DFT results

[HSE06] h-MgO (P6₃/mmc, no. 194), biaxial ε∥ = -0.75%, (112̄0) plane: computed smallest direct gap = 5.099 eV, energy difference ΔE with respect to the unstrained lattice = 0.862 meV atom⁻¹, direction-averaged in-plane stress σip (positive for tension) = -1.522 GPa; vs experimental value: unstrained MgO (Fm-3m): band gap = 7.83 eV
[HISS] Hg₂Cd₃S₄Se (R3m, no. 160), biaxial ε∥ = +3%, (0001) plane: computed smallest direct gap = 1.155 eV, energy difference ΔE with respect to the unstrained lattice = 14.74 meV atom⁻¹, direction-averaged in-plane stress σip (positive for tension) = 2.989 GPa
[HISS] Si6CSn2Ge3 (C2), +0.8% biaxial strain in the (001) plane: computed smallest direct gap = 0.753 eV, energy difference ΔE with respect to the unstrained lattice = 1.635 meV atom⁻¹, direction-averaged in-plane stress σip (positive for tension) = 1.599 GPa
[HISS+SOC] Na₃Ag₂AuF₆ (C2/m, no. 12): computed smallest direct gap = 4.221 eV
[M06] BaSrTe₂ (P4/mmm, no. 123), [001] axis strained uniaxially by +2%: computed smallest direct gap = 3.071 eV
[DD-PBE0] InAl₂P₃ (I4̄m2, no. 119), biaxial ε∥ = -1%, (001) plane: computed smallest direct gap = 2.430 eV
[HSE06] Cs2Ca2AsP (P4mm): computed smallest direct gap = 2.498 eV
[v2-sregTM] Ag₂YBiTe₄ (P2/m, no. 10), cell parameters taken from Na₂YBiTe₄: computed smallest direct gap = 0.764 eV
[HSE06] Al₄CN₂O (I4̄2m, no. 121), 6 GPa: computed smallest direct gap = 3.631 eV
[HSE06] SnSiO₄ (Cmmm, no. 65), strained +4.5% in shear between [001] and [010]: computed smallest direct gap = 4.085 eV
[HSE06] CaFe2O4-type SrIn₂O₄, biaxial ε∥ = -2%, (010) plane: computed smallest direct gap = 3.627 eV; vs experimental value: unstrained SrIn2O4 (tunnel structure, Pnma): band gap = 3.6 eV
[LDA] Ag₂HSeI (P2₁/m, no. 11): computed smallest direct gap = 0.294 eV